Simulation summary

We ran r²SCAN on a pair made of a native C interstitial and a native C interstitial (C(i)–C(i)) in 4H-silicon carbide (4H polytype, charge 0, on the C site with 4 Si at 1.88 to 1.90 Å) (remark: such values missed their lab check) and found that its initial-state C 1s core-level binding-energy shift relative to the perfect crystal (single atom 0.7 Å from the defect center, lower value of the 2 inequivalent sites at that distance) is -0.20 eV, its C 1s BE shift vs. defect-free bulk in the initial-state approximation (single atom 0.7 Å from the defect centre, higher-valued of 2 environments at this distance) is 0.28 eV, its ΔEB(C 1s) w.r.t. perfect bulk (initial-state approx., 1 atom, 1.8 Å from defect center) is -0.56 eV, its ΔEB(C 1s) w.r.t. perfect bulk (initial-state approx., 1 atom, 2.0 Å from defect center) is -0.20 eV, its initial-state C 1s BE shift vs. the perfect crystal (avg. of 2 atoms, 2.7 Å from defect center) is -0.16 eV and its initial-state C 1s BE shift vs. the perfect crystal (avg. of 2 atoms, 3.0 Å from defect center) is -0.27 eV.
When WCl5 adsorbed on a full inhibitor layer of (dimethylamino)trimethylsilane (bound by SiMe3(NMe2) + H* → SiC3H9* + C2H7N; 2.7 per nm²), less one molecule per cell, on amorphous Al2O3 with 7.2 OH per nm² (1.11 nm² cell) is calculated with rev-vdW-DF2//r2SCAN+rVV10 (remark: not checked against measurements; one patch of a glass that a learned potential made; the slab has a lower form), the molecular ΔE_ads (negative for binding) is -1.36 eV.
When adsorbed HF on hydroxylated bixbyite-type Y2O3(111), 3.1 bridging OH/nm² (coverage 0.52 per nm², intact) is calculated with r2SCAN+rVV10 (remark: at best metastable, as a reacted form is lower in r2SCAN+rVV10; a bond of the surface opens), the surface distortion energy is 0.40 eV, the adsorbate distortion energy is 0.19 eV, the adsorbate-surface interaction energy E_int at the adsorbed geometry is -1.18 eV, the non-local dispersion part of the adsorption energy is -0.06 eV, the ΔE_ZPE on adsorption is 0.07 eV and the highest harmonic wavenumber of the adsorbate is 2418 cm-1.
When a free-standing (112) film of 10 cation layers cut from tetragonal (P42/nmc) ZrO2 (indexed on a 3.6 × 3.6 × 5.2 Å cell, bare) is calculated with one-shot HSE06 on r2SCAN+rVV10 orbitals and geometries (remark: not checked against measurements; the k-mesh can miss a band edge), the two-surface average ionization energy (IE) is 7.07 eV, the mean of the top- and bottom-surface EAs is 1.91 eV and the calculated band-gap energy (counting any surface states) is 5.16 eV.
When near-interface N vacancy in Si4O5N2/Si(001) (0.1 Å into the amorphous Si4O5N2 from interface 2, at a site bonded to 3 Si) is calculated with HISS (remark: one site in one model; a metastable level in HSE06; the defect moves or rebonds away from this site; includes a wider rearrangement of the stack; the same calculation in HSE06 missed its lab check), the thermodynamic transition level ε(0/-1) relative to the Si valence band maximum is 1.02 eV.
When an ordered monolayer of the phosphonic acid C12H27O3P (R-PO(OH)2 → RPO3H* + ½ H2, R = dodecyl) on unmodified iridium (111) (3.93 molecules per nm², 1 per cell) is calculated with rev-vdW-DF2 (remark: this kind of calculation missed its lab check), the monolayer thickness d between the uppermost atoms of the uncoated substrate and of the molecules, neglecting H is 13.3 Å.
We ran PBE0-D3(BJ)//ωB97X-D3(BJ) on gaseous S(OMe)2 (name: dimethoxosulfur) (remark: not checked against measurements) and found that its vertical ionisation energy (VIE) is 8.61 eV, its AIE is 8.03 eV, its EA (adiabatic) is 0.20 eV and its vertical detachment energy of the anion is 2.45 eV.
We ran PBE0-D3(BJ)//ωB97X-D3(BJ) on the gas-phase DEA reaction HfCl(OH) + e⁻ → Hf(OH) + Cl⁻ (remark: not checked against measurements; the spin-orbit correction may lower a closed shell slightly too much) and found that its thermodynamic threshold (T = 0 K) is 1.57 eV.
We ran B3LYP-D4/C-PCM on the first transition state in the aqueous cleavage of the Zn-O bond of Zn(OH)(H2O)2-OSn(OH)3 (a cluster model of an oxide of In, Ga, Zn or Sn, such as IGZO or ITO) by H2O2 (keeping its O-O bond) (3 further explicit waters, etchant at 1 mol/L, a path on which the metal first binds the new group; at this point: Zn-O forms) and found that its distance between the central Zn and the leaving O is 1.997 Å, its magnitude of the imaginary wavenumber is 59 cm-1, its length of the partially formed Zn-O bond is 2.556 Å and its ∠(incoming group···central atom–leaving group) is 91 degrees.
We ran RPBE on Si-vacancy-assisted migration of Si-site B in nickel disilicide (NiSi2) in Fm-3m (path: the lowest for long-range travel) (remark: not checked against measurements) and found that its lowest principal component of the activation elastic dipole tensor, transition state minus the orientation average of the ground state (positive if the crystal expands) is -4.3 eV, its intermediate principal value of the saddle-point elastic dipole tensor relative to the orientation-averaged ground state (positive = expansive) is -3.0 eV and its largest principal value of the saddle-point elastic dipole tensor relative to the orientationally averaged ground-state dipole tensor (positive for lattice expansion) is 3.1 eV.
We ran HSE on Si-site Mo (MoSi) in sinoite (disilicon dinitride oxide) (remark: less sure for a partly filled d or f shell; the host's gap may be too narrow) and found that its trap level Et − Ev (-1/-2) is 5.53 eV, its trap depth Ec − Et (-1/-2) is 1.07 eV, its trap level Et − Ev (-2/-3) is 5.81 eV and its trap depth Ec − Et (-2/-3) is 0.78 eV.
We ran r2SCAN+rVV10 on a Mo atom (bonded to 2 O and 2 Cl, and to N of the surface) of intact adsorbed MoO2Cl2 on adsorbate-free cubic-phase TaN(100) with structural distortion (coverage 0.65 per nm²) (remark: the thin slab distorts; the surface is metastable, as it has a lower form) and found that its d_Mo-O is 1.95 Å, its d_Mo-Cl is 2.58 Å, its d(Mo–N_surf) is 2.13 Å and its height h above the top non-H atom of the adsorbate-free slab is 1.4 Å.
We ran r2SCAN+rVV10 on r2SCAN geometries on interstitially incorporated Ca in amorphous SiO2 (charge +2, Fermi level at mid-gap, mean over cells' lowest sites) (remark: not checked against measurements; a learned potential made the glass) and found that its formation energy in the Ca-rich limit (bulk Ca reference) is -2.20 eV and its solution energy relative to a free calcium atom is -4.43 eV.
We ran RPBE on rescaled r2SCAN geometries on an isolated [010] wire in vacuum, 0.43 nm in diameter, of nickel monosilicide (NiSi) in Pnma (4 atoms per repeat, as Ni2Si2) (remark: not checked against measurements) and found that its formation energy per atom relative to the parent bulk crystal at 0 K is 1.307 eV atom⁻¹ and its surface excess energy based on nominal area at 0 K is 1.82 J/m².
When gaseous BFCl (name: chlorofluoroboron) is calculated with binary-encounter-Bethe (BEB) theory on Hartree-Fock orbitals with an ωB97M-V threshold (remark: not checked against measurements), the electron-impact total ionization cross section (TICS) at 70 eV is 5.49 Å², the electron-impact total ionization cross section (TICS) at 100 eV is 5.47 Å², the electron-impact total ionization cross section (TICS) at 200 eV is 4.49 Å², the electron-impact total ionization cross section (TICS) at 500 eV is 2.72 Å² and the electron-impact total ionization cross section (TICS) at 1000 eV is 1.67 Å².
When antisite–interstitial pair (Si_Co + Co_i) in cobalt monosilicide (CoSi) in P2_13 (lowest such form found) is calculated with r²SCAN, the Ω_rel (supercell size: 128 sites) is 20.2 Å3, the Bader charge of the Si antisite atom is 0.74 e and the Bader charge of the Co interstitial is -2.20 e.
We ran GGA-PBEsol on a single Ta adatom on α-cristobalite SiO2(101) with 4.9 F per nm² (unreacted with the surface) (remark: the same calculation in r2SCAN+rVV10 missed its lab check; rests on an intact structure that is metastable against reacting with the surface) and found that its adatom binding energy Eb, free-atom reference (positive = bound) is 0.10 eV.
When SiClOCH(CH2N(CH3)2)(CH3) adsorbed on Ni-terminated δ-Ni2Si(100) (axes b < a < c) is calculated with rev-vdW-DF2 (remark: this method missed its lab check), the formation energy (against CH4(g), NH3(g), H2O(g), SiH4(g), HCl(g) and H2(g)) is 0.44 eV.
When a pair made of an As substitutional and a Zn substitutional (AsSi–ZnSi) in diamond cubic silicon (charge +1, spin 1, about C3v symmetry, nucleus: Si with 4 Si at 2.35 to 2.36 Å, 7.7 Å from the atom with the most spin, mean of 6 alike) is calculated with r2SCAN on HSE06 geometries (remark: the ground state is unsure; probably depends on the cell's size), the ∫(ρ↑ − ρ↓) dV over the atom's Voronoi cell is 0.015 electrons.
We ran LAK on r2SCAN geometries on an O atom (bonded to 1 In and 2 Zn at 1.91 to 2.04 Å) in amorphous In-Ga-Zn-O (In:Ga:Zn = 5:1:6) (defect-free, quenched sample 3) (remark: such values missed their lab check; a learned potential made the glass) and found that its ¹⁷O quadrupole coupling constant (C_Q) is 3.97 MHz.
When a surface N atom (bonded to 3 H and Al; donating 2 H bonds to N, donating an H bond to O; 0.1 Å below the adsorbate-free surface's top heavy atom) beside reacted HCOOH (split into CHO2 (with no bond to the surface) and H (on N)) on AlN(0001) with 75% NH2 and 25% NH3 on the top-layer Al sites (coverage 1.00 per nm²) is calculated with r2SCAN+rVV10 (remark: the slab has an unscreened polarization field; other products may be lower), the smallest bond length d(N–H) is 1.02 Å, the length of the longest nitrogen–hydrogen bond is 1.05 Å, the d_N-Al is 1.91 Å, the shortest H···acceptor distance for H-bonds donated to N is 1.79 Å and the H···O distance of the donated hydrogen bond is 1.72 Å.
When electron-attachment-induced H2O loss from gas-phase Fe(CO)3(OH2) giving Fe(CO)3⁻ is calculated with r2SCAN-D4//ωB97X-D3(BJ) (remark: not checked against measurements; a ground state's spin is unsure), the thermodynamic threshold (T = 0 K) is -1.05 eV.
When one ruthenium atom incorporated in MnP-type RhSi at the silicon lattice site 2.6 Å below the (011) surface terminated by silicon (axes b < a < c) is calculated with rev-vdW-DF2 (remark: this method missed its lab check on pure metals), the reaction energy ΔE for host + Ru(s) → Ru-substituted host + Si(s) is 3.78 eV and the energy change on moving the impurity to this site from an equivalent site 4.2 Å below the surface is -0.18 eV.
When antipolar orthorhombic Pbca ZrO2 with a nickel cation fraction of 9.38% and a compensating oxygen-vacancy concentration of 4.69% of O sites (stress-free, one quasi-random Zr29Ni3O61 cell) is calculated with HSE06 on r2SCAN+rVV10 geometries (remark: not checked against measurements), the calculated band-gap energy (counting any defect levels) is 4.12 eV.